DFT results

When C on N's site next to Ge on Al's site in wurtzite AlN (space group P63mc) (charge -1, spin 1/2, about Cs symmetry, nucleus: N with 3 Al at 1.85 to 1.87 Å and 1 Ge at 2.02 Å, 2.02 Å from the atom with the most spin, mean of 2 alike) is calculated with r²SCAN on HSE06 geometries (remark: this charge is never the stable one; in a test radical the isotropic part was over 25% off the all-electron value), the ¹⁴N isotropic hyperfine coupling constant is 72.9 MHz and the ¹⁴N dipolar HFCC A_dip (A∥ = A_iso + 2A_dip) is 6.17 MHz.

When an O atom occupying a N lattice site complexed with a Si atom occupying a B lattice site (ON–SiB) in cubic BN (space group F4̄3m) (charge +1, spin 1/2, about Cs symmetry, nucleus: N with 4 B at 1.51 to 1.57 Å, 1.51 Å from the atom with the most spin, mean of 2 alike) is calculated with r²SCAN on HSE06 geometries (remark: this charge is never the stable one; in a test radical the isotropic part was over 25% off the all-electron value), the ¹⁴N isotropic hyperfine coupling constant is 7.39 MHz and the ¹⁴N dipolar HFCC A_dip (A∥ = A_iso + 2A_dip) is 1.81 MHz.

We ran PBEsol on HSE06 geometries on a Be atom occupying a Ga lattice site complexed with F in an interstitial position (Be_Ga–Fᵢ) in wurtzite GaN (space group P6₃mc) (charge -1, spin 1/2, about Cs symmetry, nucleus: N with 4 Ga at 1.92 to 1.97 Å, 2.75 Å from the atom with the most spin, mean of 2 alike) and found that its ¹⁴N isotropic hyperfine coupling constant is 2.58 MHz, its ¹⁴N dipolar HFCC A_dip (A∥ = A_iso + 2A_dip) is 1.24 MHz, its e²Qq/h (¹⁴N) is -0.64 MHz and its N↑ − N↓ in the atom's Voronoi cell is 0.019 electrons.

When Rh on Si's site in beta-Si3N4 (space group P63/m) (charge 0, spin 1/2, about Cs symmetry, nucleus: N with 2 Si at 1.69 to 1.71 Å and 1 Rh at 1.95 Å, 1.95 Å from the atom with the most spin, mean of 2 alike) is calculated with r²SCAN on HSE06 geometries (remark: in a test radical the isotropic part was over 25% off the all-electron value), the ¹⁴N isotropic hyperfine coupling constant is 9.43 MHz and the ¹⁴N dipolar HFCC A_dip (A∥ = A_iso + 2A_dip) is 5.85 MHz.